First-principles data

[AM05] tetragonal HfTi2C3 (No. 139), neutral vacant Hf site, cell size N_atoms = 30: electronic density of states near the Fermi level (within about 0.4 eV) = 0.263 states/eV per atom
[r2SCAN+D3(BJ)] monoclinic BiSbSeTe2 (No. 8), freestanding sheet, 1-layer: electron affinity χ = 4.3 eV